Calculated properties

HSE06 predicts that KH2N (P21/m) (remark: doubtful: it includes the strain energy of another functional's geometry) has a formation energy from the elements of -0.4 eV atom⁻¹. Experimentally, it has a formation enthalpy of -28.25 kcal/mol (298 K).

vdW-DF3-opt1 gives IrPt3 (Pm-3m) a calculated electronic band gap of 0.0 eV.

HISS gives In6SeS3 (Pm) a cell volume per atom of 25 Å3/atom.

PBEsol predicts that ordered Ga0.25Al0.75N (#31) has a static relative permittivity of 9.

PBEsol predicts that In2LaO4I (#123) has a wavenumber of the lowest-lying optical phonon at the Brillouin zone centre (negative if imaginary) of -79.14 cm^-1.

PET-MAD-S 1.6 (machine-learned potential) predicts that In3GaSb4 (P-43m) has a wavenumber of the lowest-lying optical phonon at the Brillouin zone centre (negative if imaginary) of 43.95 cm^-1, a lattice thermal conductivity (κxx + κyy + κzz)/3 at 300 K of 12.11 W/(m·K) and an average lattice thermal conductivity of the isotopically pure crystal at 300 K of 12.18 W/(m·K).

LDA predicts that γ′-Co3Ti (under biaxial strain of -3.6% in the (111) plane, other dimensions fixed) has a total magnetic moment per atom of 0.0 μB per atom.

PBEsol predicts that PtRhMo (#107) has a near-Fermi-level density of states (DOS, window half-width ≈ 0.2 eV) of 0.778 states/eV per atom, an average vF of 4.996 10⁵ m/s, an arithmetic mean of the Voigt and Reuss shear moduli of 140.4 GPa, an aggregate Young's modulus Y (VRH) of 361.8 GPa, an elastic stiffness coefficient c11 of 519.7 GPa and an elastic stiffness coefficient c12 of 115.6 GPa.